compound & space group & case & method & remark & E$_{form}$ [eV per atom] \\
\hline
Mo$_{4}$Co$_{2}$CuNi & Pmm2, no. 25 & superlattice period 1 + 1 & HSE06 & doubtful: it includes the strain energy of another functional's geometry & 0.4 \\
PbSn2S2Se & Cmc21 & - & PET-MAD-S 1.6 (machine-learned potential) & - & -0.5 \\